Simulation summary

compound & symmetry & system & method & remark & result \\
\hline
Ru3Pt5 & P4/mmm & - & DFT-LDA & - & density of states within about 0.2 eV of the Fermi level 1.340 states/eV per atom \\
MgYAl$_{4}$ & P$\bar{3}$m1 & (10$\bar{1}$0) facet, 14.3 Å film & DFT-LDA & - & density of states within about 0.2 eV of the Fermi level 0.561 states/eV per atom \\
YNbSi & P4/nmm & (100) facet, 11.9 Å film & r2SCAN+D3(BJ) & - & density of states within about 0.2 eV of the Fermi level 0.924 states/eV per atom \\
Ir$_{2}$Rh & P4/mmm & (110) facet, 7.6 Å film & DFT (PBEsol) & - & density of states within about 0.2 eV of the Fermi level 1.530 states/eV per atom \\
Sr$_{3}$Ca$_{4}$Zn & P4/mmm & (110) facet, 13.7 Å film & DFT-LDA & - & density of states within about 0.2 eV of the Fermi level 1.085 states/eV per atom \\
VNi & P4/mmm & - & r2SCAN meta-GGA & - & density of states within about 0.2 eV of the Fermi level 0.848 states/eV per atom; mean Fermi velocity 3.845 10⁵ m/s \\
MnFe3Ni2 & C2/m & (001) surface, 10.4 Å film & r2SCAN meta-GGA & - & density of states within about 0.2 eV of the Fermi level 0.753 states/eV per atom; spin polarisation near the Fermi level -53.63 %; largest spin moment on one atom 3.845 μB \\
MoCu$_{5}$ & P4/mmm & - & DFT (PBEsol) & - & density of states within about 0.2 eV of the Fermi level 0.453 states/eV per atom \\
Y$_{2}$Ir$_{3}$Ga & P6$_{3}$/mmc & (10$\bar{1}$0) facet, 14.2 Å film & GAM & - & density of states within about 0.2 eV of the Fermi level 0.634 states/eV per atom \\
Au$_{3}$Cu & Pm$\bar{3}$m & - & mTASK & doubtful & density of states within about 0.2 eV of the Fermi level 0.232 states/eV per atom \\
MgSc$_{5}$Ir$_{4}$ & P4/mmm & - & r2SCAN-L & - & density of states within about 0.2 eV of the Fermi level 0.332 states/eV per atom \\
Ti$_{5}$Ru$_{4}$Rh & P4/mmm & - & optB88-vdW & - & density of states within about 0.2 eV of the Fermi level 0.423 states/eV per atom \\
Nb$_{4}$W$_{2}$Mo$_{3}$ & P$\bar{3}$m1 & (11$\bar{2}$0) facet, 6.8 Å film & HSE06 hybrid DFT & - & density of states within about 0.2 eV of the Fermi level 0.788 states/eV per atom \\
V3Mo & Fm-3m & - & MGGAC & - & density of states within about 0.2 eV of the Fermi level 1.407 states/eV per atom; mean Fermi velocity 4.206 10⁵ m/s \\
Au$_{4}$Al & Cmmm & (010) facet, 4.9 Å film & r2SCAN meta-GGA & - & density of states within about 0.2 eV of the Fermi level 0.291 states/eV per atom \\
TiTaMoAl & P4mm & (110) facet, 9.2 Å film & rev-vdW-DF2 & - & density of states within about 0.2 eV of the Fermi level 0.834 states/eV per atom \\
MgCuSb & P6$_{3}$mc & (10$\bar{1}$0) facet, 3.7 Å film & HSE06 hybrid DFT & - & density of states within about 0.2 eV of the Fermi level 0.205 states/eV per atom \\
Au$_{2}$Ag & I4/mmm & (001) facet, 18.4 Å film & PBEsol+D3 & - & density of states within about 0.2 eV of the Fermi level 0.287 states/eV per atom \\
HfTa2NbN4 & P3m1 & (11-20) surface, 7.5 Å film & r2SCAN meta-GGA & - & density of states within about 0.2 eV of the Fermi level 0.529 states/eV per atom \\
CoIn2 & - & (101) film, about 8 Å thick, with Ir for the outermost Co & vdW-DF2 & - & density of states within about 0.2 eV of the Fermi level 0.667 states/eV per atom; spin polarisation near the Fermi level -5.13 %; largest spin moment on one atom 0.343 μB \\
Sc$_{3}$RhAl$_{3}$Sn$_{2}$ & - & (10$\bar{1}$0)-oriented film, about 12 Å thick (on the ordered crystal's own axes), with Zr for the outermost Sc & HSE06 hybrid DFT & doubtful & density of states within about 0.2 eV of the Fermi level 0.222 states/eV per atom \\
AgCu$_{2}$Al & Pmmn & (100) facet, 8.6 Å film & HSE06 hybrid DFT & - & density of states within about 0.2 eV of the Fermi level 0.306 states/eV per atom \\
MgYPd4Sn2 & R-3m & - & SG4 & - & density of states within about 0.2 eV of the Fermi level 0.418 states/eV per atom \\
Ta$_{4}$Mo$_{3}$ & R$\bar{3}$m & - & DFT (PBEsol) & - & density of states within about 0.2 eV of the Fermi level 0.703 states/eV per atom \\
Ag$_{2}$GaS$_{3}$ & Cc & (010) facet, 12.0 Å film & HSE06 hybrid DFT & - & density of states within about 0.2 eV of the Fermi level 0.519 states/eV per atom \\
VMnRuZn & F-43m & (110) surface, 6.2 Å film & DFT (PBEsol) & doubtful & density of states within about 0.2 eV of the Fermi level 0.838 states/eV per atom; spin polarisation near the Fermi level -26.99 %; largest spin moment on one atom 3.306 μB \\
Ag$_{2}$AlTe$_{3}$ & Cc & (010) facet, 13.3 Å film & HSE06 hybrid DFT & - & density of states within about 0.2 eV of the Fermi level 0.588 states/eV per atom \\
Y$_{2}$PdAs$_{2}$ & P6$_{3}$mc & (10$\bar{1}$0) facet, 3.7 Å film & DFT (PBEsol) & - & density of states within about 0.2 eV of the Fermi level 0.316 states/eV per atom \\
Hf2Ti2N3 & C2/m & (001) surface, 15.2 Å film & OFR2 & - & density of states within about 0.2 eV of the Fermi level 0.542 states/eV per atom \\
Ti2Co2Cu & P4/mbm & (101) surface, 10.5 Å film & vdW-DF-cx & - & density of states within about 0.2 eV of the Fermi level 0.757 states/eV per atom \\
AgAl3 & P4/nmm & (110) surface, 8.1 Å film & HSE06 hybrid DFT & - & density of states within about 0.2 eV of the Fermi level 0.376 states/eV per atom \\
TlFeSe$_{2}$ & C2/m & (100) facet, 15.4 Å film & DFT-LDA & not the ground state; doubtful & density of states within about 0.2 eV of the Fermi level 0.631 states/eV per atom \\